Calculated properties

N5 Ta4 [I4/m], tantalum-site potassium (K_Ta), rich limits set by the pure elements or spontaneous vacancies, ignoring other compounds | RPBE on r²SCAN geometries (remark: not checked against measurements) | defect formation energy of dissolved K, Ta-rich chemical potentials, bulk K reference 5.27 eV | defect formation energy of dissolved K, N-rich chemical potentials, bulk K reference 3.51 eV
ScAl [Pm-3m], B trapped at a vacancy of Sc, B next to 4 Al and 3 Sc, including the vacancy's formation, B taken from B2H6 with release of H2, removed Sc referred to the pure element | PBEsol on rescaled r²SCAN geometries (remark: not checked against measurements; a site further from the vacancy may bind it more) | solution energy without ZPE correction 2.69 eV | ΔE_sol (with r2SCAN ZPE correction) 2.32 eV
trimolybdenum silicide [Pm-3n], silicon-site zirconium (Zr_Si), rich limits set by the pure elements or spontaneous vacancies, ignoring other compounds | RPBE on r²SCAN geometries (remark: not checked against measurements) | defect formation energy of dissolved Zr, Mo-rich chemical potentials, bulk Zr reference 1.26 eV | defect formation energy of dissolved Zr, Si-rich chemical potentials, bulk Zr reference 2.48 eV
Ti interstitial in hydrogenated amorphous silicon carbonitride (a-SiCN:H, 21 at.% H), charge +1, Fermi level at mid-gap, mean over cells' lowest sites | r²SCAN+rVV10 on r²SCAN geometries (remark: not checked against measurements; the glass is a bond-switching model; the guest binds to a flaw of the glass in some cells) | E_sol vs. bulk Ti -1.81 eV | solution energy relative to an isolated Ti atom -6.69 eV
titanium(IV) carbide [Fm-3m], titanium-site calcium (Ca_Ti) | PBEsol on r²SCAN geometries (remark: not checked against measurements) | Ca impurity formation energy, referenced to bulk Ca and bulk Ti 5.63 eV
moly disilicide [I4/mmm], oxygen at an interstitial site (Oᵢ), most stable site, O next to 2 Si and 2 Mo, O taken from H2O with release of H2 | PBEsol on rescaled r²SCAN geometries (remark: not checked against measurements) | solution energy without ZPE correction 3.56 eV | ΔE_sol (with r2SCAN ZPE correction) 3.36 eV
amorphous Ta2O5, one Kr atom, at one cell's lowest site, centred 2.49 Å from the nearest atom of the undisturbed glass, closest contact Kr to O 2.79 Å | rev-vdW-DF2 on r²SCAN+rVV10 geometries (remark: not checked against measurements; a learned potential made the glass) | gas insertion energy E_ins (w.r.t. the free gas, negative for binding) 0.67 eV
titanium monosilicide [Pnma], titanium-site rhodium (Rh_Ti) | RPBE on r²SCAN geometries (remark: not checked against measurements) | Rh impurity formation energy, referenced to bulk Rh and bulk Ti 1.24 eV
iridium interstitial in amorphous MgSiO₃, charge +1, Fermi level at mid-gap, mean over cells' lowest sites | PBEsol on r²SCAN geometries (remark: not checked against measurements; a learned potential made the glass; the glass settled further in some cells) | E_sol vs. bulk Ir 4.84 eV | solution energy relative to an isolated Ir atom -3.53 eV
molybdenum hemicarbide [Pbcn], bound B–vacancy pair, with the vacancy on the Mo site,, B next to 1 C and 4 Mo, including the vacancy's formation, B taken from B2H6 with release of H2, removed Mo referred to the pure element | DFT (r2SCAN) (remark: not checked against measurements) | solution energy without ZPE correction 2.48 eV | dissolution energy including zero-point vibrational energy 2.13 eV
an extra Ni atom in amorphous Hf2Si2O5N2, charge +2, Fermi level at mid-gap, mean over cells' lowest sites | PBEsol on r²SCAN geometries (remark: not checked against measurements; a learned potential made the glass) | E_sol vs. bulk Ni 2.18 eV | solution energy relative to an isolated Ni atom -3.28 eV
Nb₂O₅ with an amorphous structure, one H2O molecule, at one cell's lowest site, centred 2.54 Å from the nearest atom of the undisturbed glass, closest contact H to O 1.55 Å | PBE0-D3(BJ) on r²SCAN+rVV10 geometries (remark: not checked against measurements; a learned potential made the glass; for the intact gas, which may also react with the glass) | gas insertion energy E_ins (w.r.t. the free gas, negative for binding) -1.37 eV